Simulation summary

transition-state theory on rev-vdW-DF2//r2SCAN+rVV10 (no better than guessing on published processes) gives the initial uptake of MoO2Cl2 with no inhibitor on bare Mo(110) versus GaN(0001), with OH on three in four of the top Ga atoms and H2O on the rest (precursor at 10 Pa) (remark: this method missed its lab check on sticking probabilities; first steps on ideal surfaces, not a film's selectivity; the limits are for a further step that takes 1 s or no time; the slab has a lower form; this approach missed its lab check on selectivity; uptake on GaN may be too low; uptake on Mo(110) may be too high) a lower limit of the common logarithm of the Mo(110)-to-GaN uptake-rate ratio at 250 °C of 2.3, a lower limit of the common logarithm of the Mo(110)-to-GaN uptake-rate ratio at 400 °C of 3.3, a lower limit of the common logarithm of the Mo(110)-to-GaN uptake-rate ratio at 550 °C of 3.9, a maximum log10 ratio of uptake rates, Mo(110) over GaN, at 250 °C (upper bound) of 5.2, a maximum log10 ratio of uptake rates, Mo(110) over GaN, at 400 °C (upper bound) of 5.6 and a maximum log10 ratio of uptake rates, Mo(110) over GaN, at 550 °C (upper bound) of 5.8.

rev-vdW-DF2//r2SCAN+rVV10 predicts that the reaction [C5H5N]* + Ru(tmm)(CO)3 → [C5H5N]Ru(tmm)(CO)2* + CO (Ru(tmm)(CO)3 = tricarbonyl(trimethylenemethane)ruthenium) at a full inhibitor layer of pyridine (bound by pyridine → C5H4N* + H*; 2.0 per nm²) on a-MoO₃ with 4.1 OH/nm² (Mo native oxide model) (surface cell area 1.46 nm²) (remark: not checked against measurements; a structure isn't fully relaxed; one patch of a glass that a learned potential made) has a ΔE_rxn (separated reactants → adsorbed products) of 1.09 eV.

HSE06-D3(BJ)//r2SCAN+rVV10 predicts that tetraisopropoxohafnium adsorbed on a full inhibitor layer of acetic acid (bound by AcOH + OH* → C2H3O2* + H2O; 6.7 per nm²), less one molecule per cell, on amorphous HfO₂ surface with an OH density of 6.7 nm⁻² (surface cell area 1.19 nm²) (remark: not checked against measurements; a better pose may have been missed; crowded by its periodic images; one patch of a glass that a learned potential made) has a molecular adsorption energy (negative if bound) of -0.93 eV.

r2SCAN+rVV10 gives the reaction Ru(C6H6)(chd) → Ru(chd)* + C6H6* (Ru(C6H6)(chd) = (benzene)(1,3-cyclohexadiene)ruthenium) at a full inhibitor layer of aniline (bound by aniline → C6H6N* + ½ H2; 1.9 per nm²) on pristine Ru(0001) (surface cell area 1.57 nm²) (remark: not checked against measurements; a higher saddle may lie on the way; from a constrained structure, not a true saddle; the inhibitors move aside, over an unknown barrier; the top may be a constrained point on the way into the layer) a TS energy relative to separated reactants of -0.02 eV and a ΔE‡ shift of the TS level by the inhibitor (inhibited − uninhibited, best site on each) of 3.08 eV.

rev-vdW-DF2//r2SCAN+rVV10 gives MoF6 adsorbed on (3 OH + 1 H₂O) per 4 top Ga atoms on GaN(0001) (surface cell area 1.05 nm²) (remark: not checked against measurements; includes a surface proton's move; the polar slab has an unscreened field; the slab has a lower form) a molecular adsorption energy (negative if bound) of -1.33 eV.

transition-state theory on HSE06-D3(BJ)//r2SCAN+rVV10 gives the reaction O-H* + InMe3 → O-InMe2* + CH4 (InMe3 = trimethylindium) at a full inhibitor layer of (dimethylamino)trimethylsilane (bound by SiMe3(NMe2) + H* → SiC3H9* + C2H7N; 2.7 per nm²) on amorphous Al2O3 with 7.2 OH per nm² (1.11 nm² cell, gas at 10 Pa) (remark: not checked against measurements; one patch of a glass that a learned potential made; the separated products may be too high; the slab has a lower form; with estimated vibrations) an Arrhenius activation energy for desorption of the gaseous product at 250 °C of 0.20 eV and a log10(k_des/s⁻¹) of the gaseous product at 250 °C of 12.8.

rev-vdW-DF2//r2SCAN+rVV10 predicts that the reaction HfCp(NMe2)3 → Hf(C5H5)(NMe2)2* + NMe2* (HfCp(NMe2)3 = (cyclopentadienyl)tris(dimethylamido)hafnium) on clean c-TaN(100), distorted (surface cell area 1.54 nm²) (remark: not checked against measurements; a structure isn't fully relaxed; its electronic state is in doubt; the ideal slab's distortion is peculiar to this cell) has a ΔE_rxn (separated reactants → adsorbed products) of -3.33 eV.

transition-state theory on ωB97M-V//r2SCAN+rVV10 gives Mo(CO)6 adsorbed on NH₂-covered SiO₂(101) in the α-cristobalite phase with an areal density of 4.9 NH₂/nm² (surface cell area 1.63 nm²) (remark: not checked against measurements; the slab has a lower form; the surface is metastable, as it has a lower form) an Arrhenius activation energy for molecular desorption (250 °C) of 0.42 eV, a log10 of the rate constant for non-dissociative desorption in s⁻¹ at 150 °C of 11.6 and a log10 of the rate constant for non-dissociative desorption in s⁻¹ at 250 °C of 12.6.

r2SCAN+rVV10 gives the reaction MoCl5 → MoCl4* + Cl* at a full inhibitor layer of octylphosphonic acid (bound by OctPO3H2 → PC8H18O3* + ½ H2; 5.4 per nm²), less one molecule per cell, on pristine W(110) (surface cell area 1.48 nm²) (remark: not checked against measurements; an inhibitor lifts off the surface, over an unknown barrier; from a constrained structure, not a true saddle; includes a rearrangement of the surface; other bonds change too; the inhibitors move aside, over an unknown barrier; the reference layer relaxed to a lower form; the top may be a constrained point on the way into the layer; the top may be too high) a TS energy relative to separated reactants of -0.97 eV and a ΔE‡ shift of the TS level by the inhibitor (inhibited − uninhibited, best site on each) of 5.79 eV.

optB88-vdW//r2SCAN+rVV10 gives the reaction Hf(MeCp)2Me2 → C14H19Hf* + H* (by C-H scission; Hf(MeCp)2Me2 = dimethylbis(methylcyclopentadienyl)hafnium) on clean C54-TiSi₂(001) (surface cell area 1.57 nm²) (remark: r2SCAN+rVV10 missed its lab check on barriers; the slab has a lower form) a TS energy relative to separated reactants of -0.79 eV.

r2SCAN+rVV10 predicts that RuO4 adsorbed on a full inhibitor layer of 2,2,6,6-tetramethyl-3,5-heptanedione (enol) (bound by Hthd → C11H19O2* + ½ H2; 1.7 per nm²) on pristine (100) surface of TiN (surface cell area 1.78 nm²) (remark: its electronic state is in doubt) has a shortest distance from the molecule's O to the surface's Ti of 1.77 Å, a h(Ru) of the precursor above the uppermost heavy atom of the unperturbed layer of -2.6 Å and an adsorbate net charge from Bader analysis of -2.09 e.

rev-vdW-DF2//r2SCAN+rVV10 gives the reaction MoO2Cl2 → MoO2Cl2* (between the inhibitors) at a full inhibitor layer of hexanethiol (bound by HexSH → C6H13S* + ½ H2; 5.9 per nm²) on pristine Mo(110) (surface cell area 1.54 nm²) (remark: not checked against measurements; the inhibitors move aside, over an unknown barrier; the top may be a constrained point on the way into the layer) a TS energy relative to separated reactants of 1.60 eV and a reaction barrier from the adsorbed state of 2.17 eV.

transition-state theory on r2SCAN+rVV10 gives the reaction Ru(acac)(CO)2* + H2 → RuH(CO)2* + Hacac on amorphous WO3 with 4.1 OH per nm² (a model of tungsten's native oxide), carrying the product of O-H* + Ru(acac)2(CO)2 → O-Ru(acac)(CO)2* + Hacac (10 Pa gas pressure, 1.46 nm² cell) (remark: not checked against measurements; a lower path may exist; one patch of a glass that a learned potential made; the precursor's own reaction is doubtful) a log10 of the site-normalized net reaction rate in s⁻¹ at 150 °C, with competing channels neglected of -14.9, a log10 of the site-normalized net reaction rate in s⁻¹ at 250 °C, with competing channels neglected of -11.7, a log10 of the site-normalized net reaction rate in s⁻¹ at 350 °C, with competing channels neglected of -9.5 and a log10 of the site-normalized net reaction rate in s⁻¹ at 450 °C, with competing channels neglected of -7.8.

transition-state theory on rev-vdW-DF2//r2SCAN+rVV10 (no better than guessing on published processes) predicts that the initial uptake of dicarbonyl(cyclopentadienyl)(ethyl)ruthenium with no inhibitor on bare cubic TaN(100), distorted versus amorphous SiO2 with 4.1 OH per nm² (P_prec = 10 Pa) (remark: this method missed its lab check on sticking probabilities; first steps on ideal surfaces, not a film's selectivity; one patch of a glass that a learned potential made; the slab has a lower form; this approach missed its lab check on selectivity; uptake on SiO2 is rough; uptake on TaN(100) may be too high) has a base-10 logarithm of the TaN(100)-to-SiO₂ uptake rate ratio at 150 °C of 6.7, a base-10 logarithm of the TaN(100)-to-SiO₂ uptake rate ratio at 250 °C of 6.4 and a base-10 logarithm of the TaN(100)-to-SiO₂ uptake rate ratio at 350 °C of 6.2.

rev-vdW-DF2//r2SCAN+rVV10 predicts that the reaction C8H18O3P* + H2 → OctPO3H2 + H* at a full inhibitor layer of octylphosphonic acid (bound by OctPO3H2 → PC8H18O3* + ½ H2; 5.4 per nm²) on pristine Cu(111) (surface cell area 1.48 nm²) (remark: r2SCAN+rVV10 missed its lab check on layers' densities and losses; a higher saddle may lie on the way) has a TS energy relative to separated reactants of 0.96 eV and a max ΔE‡ from a minimum on the path of 0.57 eV.

optB88-vdW//r2SCAN+rVV10 predicts that the reaction Hf(NEtMe)4 → Hf(NEtMe)3* + NEtMe* (Hf(NEtMe)4 = tetrakis(ethylmethylamido)hafnium) on pristine (110) surface of NiAl (surface cell area 0.92 nm²) (remark: not checked against measurements) has a ΔE_rxn (separated reactants → adsorbed products) of -1.79 eV.